r²SCAN gives an O atom (bonded to 1 In and 2 Ga; 2.91 Å from the defect) at an O vacancy holding two H (charge +2; as one H on metal and a hydroxyl; the missing O was bonded to 2 In and 2 Ga; nearest metals Ga at 1.8 Å, In at 2.0 Å, Ga at 2.4 Å, In at 2.6 Å and In at 3.7 Å) in InGaZnO4 (amorphous, quench rate = 270 K/ps) (remark: not checked against measurements; a learned potential made the glass; without the cell's charged background, about 0.2 eV higher per unit of positive charge; with the core hole its sign may differ) an initial-state O 1s binding-energy shift (relative to its element's mean in the defect-free film) of 0.59 eV and an initial-state O 1s binding-energy shift (relative to the same atom without the defect) of 0.20 eV.